Pt2 S2 Se4 Ti1 [P3m1], (0001) in-plane biaxial strain of -1.5%, no out-of-plane cell relaxation | r2SCAN+D3(BJ) | avg. NN distance r_NN: 2.460 Å | smallest first-neighbour distance of titanium: 2.433 Å | maximum first-shell bond length around titanium: 2.574 Å